Within r²SCAN, the (11-20) surface plane of trigonal CoPdCuSn (P3m1) (7.8 Å film) is found to have a largest atomic spin magnetic moment of 2.000 μB.
The (11-20) surface plane of hexagonal HfZr2TiN4 (P-6m2) (6.2 Å film) was studied in PBEsol, where its DOS near E_F (about ±0.2 eV) equals 0.620 states/eV per atom.
A neutral Mo vacancy in Nb3Mo2 (I4/mmm) (25-atom cell, Mo-rich) was studied in r²SCAN, where its energy of formation equals 3.0 eV.
The (001) surface of Ca2MgO3 (Immm) (9.8 Å film) was studied in r²SCAN, where its surface energy γ equals 1.6 J/m2.
Within r2SCAN+SOC, hexagonal CaAu2In (P63/mmc) (remark: doubtful: it includes the strain energy of another functional's geometry) is found to have a formation energy from the elements of -0.7 eV/atom.
Rb2CuAuCl6 (I4/mmm) was studied in HSE06, where its crystal density equals 3.743 g cm⁻³, its average nearest-neighbor distance ⟨d_NN⟩ equals 2.538 Å, its lattice constant a equals 7.265 Å, its unit cell dimension c equals 10.83 Å and its average distance from Rb to its 12 nearest neighbors equals 3.718 Å.
Within r2SCAN+D3(BJ), the Ir_Ge defect in trigonal Ge (P-3m1) (1 in 36) (remark: doubtful) is found to have a ΔE_sub of 0.8 eV.
Within PBEsol+D3(BJ), the (100) surface plane of tetragonal ordered HgSe0.4Te0.6 (I-4m2) (6.8 Å film) (remark: doubtful: it includes the strain energy of another functional's geometry) is found to have a surface energy γ of 0.5 J/m2.
Within N12-SX, the (100) surface plane of tetragonal Al2BAs3 (I-4m2) (7.5 Å film) is found to have an E_vac − E_CBM of 4.3 eV.
Cl substituting for O (site 2 of 4) in IrBi3O7 (Cmcm) (1 in 28) was studied in AM05, where its DOS near E_F (about ±0.4 eV) equals 0.346 states/eV per atom.
hexagonal V4AuSiC2 (P-6m2) was studied in SevenNet-l3i5 (machine-learned potential), where its modulus of rigidity (Hill average) equals 63.48 GPa, its Young's modulus E in the Hill approximation equals 171.8 GPa, its elastic stiffness constant C11 equals 267.0 GPa, its elastic stiffness constant C12 equals 139.7 GPa, its elastic stiffness constant C13 equals 158.1 GPa and its elastic stiffness constant C33 equals 321.1 GPa.
The (100) surface plane of B19 TiAu martensite (18.4 Å film) was studied in HSE06, where its magnetization M equals 0.7 μB/atom.
Within r2SCAN+SOC, the Na_Zr defect (site 1 of 2) in orthorhombic ordered Hf0.5Zr0.375Ti0.125 (Pmn21) (1 in 12) is found to have a DOS near E_F (about ±0.4 eV) of 0.948 states/eV per atom.
Within r²SCAN, a neutral H interstitial in zircon-type ScAsO4 (I41/amd) (36-atom cell) is found to have a net magnetic moment of the simulation cell (spin only) of 1 μB and a largest atomic spin magnetic moment of 0.248 μB.
Within DSH, the neutral V_Ra defect in trigonal RaSr2S3 (P-3m1) (24-atom cell) (remark: doubtful: the run may have ended in a false, metastable or unconverged electronic or spin state) is found to have a calculated maximum gap around the Fermi energy of 3.449 eV and a calculated electronic gap between occupied and empty levels of 0.000 eV.
cubic Cs2VBr6 (Fm-3m) was studied in HSE06, where its largest atomic spin magnetic moment equals 1.099 μB.